DFT results

β-Si3N4(0001) with 6.0 OH and 6.0 NH per nm², carrying the product of O-H* + RuCpEt(CO)2 → O-Ru(C5H5)(CO)2* + C2H6, reaction Ru(C5H5)(CO)2* + H2 → RuH(C5H5)(CO)2* + H* (with that H on an atom that held the fragment), supercell area of 1.50 nm² / rev-vdW-DF2//r2SCAN+rVV10 (remark: not checked against measurements; the slab has a lower form) / activation barrier from the adsorbed state 1.42 eV / apparent activation energy relative to the separated reactants 1.34 eV
bare W(110), MoCl5 adsorbed on a full inhibitor layer of (3-aminopropyl)triethoxysilane (bound by APTES → SiC7H18NO2* + C2H5O*; 1.3 per nm²), less one molecule per cell,, 1.48 nm² cell / rev-vdW-DF2//r2SCAN+rVV10 (remark: not checked against measurements; its electronic state is in doubt) / ΔE$_{ads}$ for the molecularly adsorbed state (negative = stable) -6.55 eV
amorphous SiO$_{2}$ slab terminated by 4.1 F per nm², reaction F* + MoOCl4 → Cl* + MoOFCl3, in-plane cell area 1.45 nm², pressure of the gas 10 Pa / transition-state theory on rev-vdW-DF2//r2SCAN+rVV10 (remark: this method missed its lab check on sticking probabilities; a higher saddle may lie on the way; one patch of a glass that a learned potential made; the slab has a lower form) / activation energy for reaction out of the adsorbed state from the Arrhenius equation at 250 °C 1.20 eV / log10 of the forward rate constant from the adsorbed state (s⁻¹) at 250 °C 0.5 / base-10 logarithm of the reverse rate coefficient in s⁻¹ at 250 °C 6.2 / log10 of the fraction of impinging molecules that react at 250 °C -12.2
bare Ru(0001), reaction Ru(acac)3 → C15H20O6Ru* + H* (by C-H scission; Ru(acac)3 = tris(acetylacetonato)ruthenium) at a full inhibitor layer of bis(dimethylamino)dimethylsilane (bound by SiMe2(NMe2)2 → SiC6H17N2* + ½ H2; 1.9 per nm²), less one molecule per cell,, 1.57 nm² cell / r2SCAN+rVV10 / transition-state Bader charge of the reacting Ru atom 0.06 e / transition-state Bader charge of the reacting C atom -0.10 e / transition-state Bader charge of the reacting H atom -0.04 e
hydroxylated wurtzite ZnO(0001), with 5.6 bridging OH per nm², reaction Ru(EtCp)2 → Ru(EtCp)* + EtCp* (Ru(EtCp)2 = bis(ethylcyclopentadienyl)ruthenium) at a full inhibitor layer of butanethiol (bound by BuSH + OH* → C4H9S* + H2O; 5.5 per nm²), 1.44 nm² cell / r2SCAN+rVV10 (remark: not checked against measurements; from a constrained structure, not a true saddle; the polar slab has an unscreened field) / apparent activation energy relative to the separated reactants 9.49 eV / activation barrier from the adsorbed state 9.98 eV / transition-state destabilization by the inhibitor (positive if raised), inhibited minus uninhibited surface at their respective best sites 9.06 eV
Cu(111) (clean surface), reaction Al(iBu)3 → C12H26Al* + H* (by C-H scission; Al(iBu)3 = triisobutylaluminium) at a full inhibitor layer of aniline (bound by aniline → C6H6N* + ½ H2; 5.4 per nm²), less one molecule per cell,, in-plane cell area 1.48 nm², pressure of the gas 10 Pa / transition-state theory on rev-vdW-DF2//r2SCAN+rVV10 (remark: not checked against measurements; assumes that the H is carried off; with estimated vibrations) / log10 of the net rate per site in s⁻¹ at 150 °C, ignoring competing reactions -15.0 / log10 of the net rate per site in s⁻¹ at 250 °C, ignoring competing reactions -12.6 / log10 of the net rate per site in s⁻¹ at 350 °C, ignoring competing reactions -10.9
amorphous MoO3 with 4.1 OH per nm² (a model of molybdenum's native oxide), reaction Ru(EtCp)2 → C14H17Ru* + H* (by C-H scission; Ru(EtCp)2 = bis(ethylcyclopentadienyl)ruthenium) at a full inhibitor layer of butanethiol (bound by BuSH + OH* → C4H9S* + H2O; 4.1 per nm²), 1.46 nm² cell / optB88-vdW//r2SCAN+rVV10 (remark: not checked against measurements; a surface atom is drawn up, over an unknown barrier; one patch of a glass that a learned potential made) / reaction energy to the adsorbed products, relative to the separated reactants 0.58 eV
amorphous Al2O3 with 7.2 OH per nm², reaction O-H* + MoO2(acac)2 → O-MoO2(acac)* + Hacac (MoO2(acac)2 = bis(acetylacetonato)dioxomolybdenum) at a full inhibitor layer of aniline (bound by aniline + OH* → C6H6N* + H2O; 4.5 per nm²), less one molecule per cell,, 1.11 nm² cell / r2SCAN+rVV10 (remark: one patch of a glass that a learned potential made; the slab has a lower form) / smaller reactive H-O separation at the transition state 1.14 Å / longer of the two H-O distances involved in the reaction at the transition state 1.31 Å / minimum reacting Mo-O separation at the transition state among 3 1.94 Å / reacting molybdenum–oxygen distance at the transition state, longest of 3 2.92 Å
clean TiN (100) facet, reaction [C5H7O2]* + Zr(NMe2)4 → NMe2* + [C5H7O2]Zr(NMe2)3* (Zr(NMe2)4 = tetrakis(dimethylamido)zirconium) at a full inhibitor layer of acetylacetone (enol) (bound by Hacac → C5H7O2* + ½ H2; 3.4 per nm²), less one molecule per cell,, in-plane cell area 1.78 nm², pressure of the gas 10 Pa / transition-state theory on rev-vdW-DF2//r2SCAN+rVV10 (remark: not checked against measurements; from a constrained structure, not a true saddle; other bonds change too; the top may be a constrained point on the way into the layer; with estimated vibrations) / base-10 logarithm of the reverse rate coefficient in s⁻¹ at 250 °C 1.4
OH/H-terminated Si$_{0.5}$Ge$_{0.5}$(100) (Si-OH and Ge-H on every dimer, alternating from side to side along the row), MoCl5 adsorbed on a full inhibitor layer of (dimethylamino)trimethylsilane (bound by SiMe3(NMe2) + H* → SiC3H9* + C2H7N; 3.3 per nm²), in-plane cell area 1.22 nm², pressure of the gas 10 Pa / transition-state theory on r2SCAN+rVV10 (remark: not checked against measurements; one random arrangement of the alloy; with estimated vibrations) / log10 θ$_{mol}$,eq (fractional, non-reactive) at 400 °C -8.0
amorphous HfO$_{2}$ with 6.7×10¹⁴ OH/cm², reaction HfCl4 → HfCl3* + Cl* at a full inhibitor layer of benzoic acid (bound by PhCOOH + OH* → C7H5O2* + H2O; 5.0 per nm²), less one molecule per cell,, supercell area of 1.19 nm² / r2SCAN+rVV10 (remark: one patch of a glass that a learned potential made) / transition-state Bader charge of the reacting O atom -1.37 e / transition-state Bader charge of the reacting Cl atom -0.69 e
bare Co(0001), reaction [C3H9O3Si]* + Ru(tmm)(CO)3 → [C3H9O3Si]Ru(tmm)(CO)2* + CO (Ru(tmm)(CO)3 = tricarbonyl(trimethylenemethane)ruthenium) at a full inhibitor layer of trimethoxy(propyl)silane (bound by Si(nPr)(OMe)3 → SiC6H15O3* + ½ H2; 1.4 per nm²), 1.47 nm² cell, gas at 10 Pa / transition-state theory on r2SCAN+rVV10 (remark: not checked against measurements; an upper limit; from a constrained structure, not a true saddle; the final products' energy is unknown; the true top may be higher; with estimated vibrations) / log10 of the net rate per site in s⁻¹ at 150 °C, ignoring competing reactions -22.3 / log10 of the net rate per site in s⁻¹ at 250 °C, ignoring competing reactions -18.3 / log10 of the net rate per site in s⁻¹ at 350 °C, ignoring competing reactions -15.5
bare c-TaN(100) (distorted), H2 adsorbed on a full inhibitor layer of acetic acid (bound by AcOH → C2H3O2* + ½ H2; 5.2 per nm²), in-plane cell area 1.54 nm², pressure of the gas 10 Pa / transition-state theory on rev-vdW-DF2//r2SCAN+rVV10 (remark: r2SCAN+rVV10 missed its lab check on layers' densities and losses; the ideal slab's distortion is peculiar to this cell) / log10 θ$_{mol}$,eq (fractional, non-reactive) at 250 °C -9.0
bare Pt(111), reaction C5H14NSi* → CH2* + C4H12NSi* at a full inhibitor layer of (dimethylamino)trimethylsilane (bound by SiMe3(NMe2) → SiC5H14N* + ½ H2; 1.8 per nm²), 1.67 nm² cell / r2SCAN+rVV10 / transition-state Bader charge of the reacting Si atom 2.85 e / transition-state Bader charge of the reacting C atom -0.82 e / transition-state Bader charge of the reacting N atom -1.30 e
GaN(0001) fully covered by OH and H$_{2}$O in a 3:1 ratio, one per top Ga site, MoCl5 adsorbed, supercell area of 1.05 nm² / HSE06-D3(BJ)//r2SCAN+rVV10 (remark: not checked against measurements; a lower, reacted state exists; includes a surface proton's move; the polar slab has an unscreened field; the slab has a lower form) / ΔE$_{ads}$ for the molecularly adsorbed state (negative = stable) -2.20 eV
OH-terminated disordered RuO$_{2}$ layer on Ru(0001) at 3.8 OH/nm², modelling native ruthenium oxide, reaction AlMe2(OiPr) → C5H12AlO* + H* (by C-H scission; AlMe2(OiPr) = isopropoxodimethylaluminium), in-plane cell area 1.57 nm², pressure of the gas 10 Pa / transition-state theory on r2SCAN+rVV10 (remark: this method missed its lab check on sticking probabilities; a lower, reacted state exists; one patch of a glass that a learned potential made; other bonds change too; the adsorbed molecule has a nearly broken bond; the reference surface relaxed to a lower form; with estimated vibrations) / log10 of the first-order pre-exponential factor for reaction of the adsorbed species in s⁻¹ at 250 °C 13.0 / log10 of the forward rate constant from the adsorbed state (s⁻¹) at 250 °C -5.5